Simulation summary

Within LDA, NaRbSe (P4/nmm, #129) is found to have a mean electron mass of 0.23 m_e.

Within PBEsol, YNiCdSi₂ (I4̄m2, #119) is found to have an elastic constant C33 of 212.2 GPa, an elastic constant C44 of 70.22 GPa, a Poisson's ratio (Hill average) of 0.276, a longitudinal speed of sound in a polycrystal of 5.643 km/s, a transverse speed of sound in a polycrystal of 3.138 km/s and an elastic Debye temperature of 406.3 K.

Within r²SCAN, CaSeO₄ (I4₁/amd, #141) (remark: doubtful) is found to have a hole mass (harmonic mean over directions) of 3.366 m_e.

Within LDA, HfRePtSe₆ (P3m1, #156) is found to have a density of states within about 0.2 eV of the Fermi level of 0.491 states/eV per atom, a spin polarisation near the Fermi level of 28.17 % and a largest spin moment on one atom of 0.601 μB.